crystal & space group & case & theory & remark & result \\
\hline
K$_{2}$LiCrF$_{6}$ & Fm$\bar{3}$m, No. 225 & titanium substitutional on chromium ($\mathrm{Ti_{Cr}}$), 1 in every 4 substituted & OFR2 & - & net spin magnetisation per cell 10 μ_B; largest atomic spin magnetic moment 2.799 μ_B \\
NbRh & P4/mmm, No. 123 & manganese substitutional on rhodium ($\mathrm{Mn_{Rh}}$), 1 in every 16 substituted & HSE06 & doubtful & net spin magnetisation per cell 3.015 μ_B \\
Sn4PtS8Se2 & Cm & P substituting for Se (site 2 of 2), 1 in 4 & rVV10 & doubtful: the moment doesn't fit the electron count, so bands are partly filled on this k-mesh & net spin magnetisation per cell 0.889 μ_B; largest atomic spin magnetic moment 0.254 μ_B \\
MgCd$_{2}$SSe$_{2}$ & Imm2, No. 44 & arsenic substitutional on selenium ($\mathrm{As_{Se}}$), 1 in every 10 substituted & r2SCAN & - & net spin magnetisation per cell 1 μ_B; largest atomic spin magnetic moment 0.358 μ_B \\
HfSeH$_{2}$ & R3m, No. 160 & neutral hydrogen monovacancy ($\mathrm{V_{H}}$) (site 2 of 2), 32-atom supercell & BLYP & doubtful & net spin magnetisation per cell 0.334 μ_B; largest atomic spin magnetic moment 0.050 μ_B \\
SnGe$_{3}$Se$_{8}$ & C2, No. 5 & phosphorus substitutional on selenium ($\mathrm{P_{Se}}$) (site 4 of 4), 1 in every 24 substituted & PBEsol & - & net spin magnetisation per cell 1 μ_B; largest atomic spin magnetic moment 0.352 μ_B \\
RaB$_{2}$SnO$_{6}$ & R$\bar{3}$, No. 148 & neutral tin monovacancy ($\mathrm{V_{Sn}}$), 40-atom supercell & r2SCAN+SOC & - & net spin magnetisation per cell 3.975 μ_B; largest atomic spin magnetic moment 0.436 μ_B; magnitude of the largest atomic orbital magnetic moment 0.012 μ_B \\
Ruddlesden-Popper SrSm$_{2}$Al$_{2}$O$_{7}$ & - & nitrogen substitutional on oxygen ($\mathrm{N_{O}}$) (site 3 of 3), doped with 14.3% nitrogen & PBEsol & - & net spin magnetisation per cell 9 μ_B; largest atomic spin magnetic moment 4.890 μ_B \\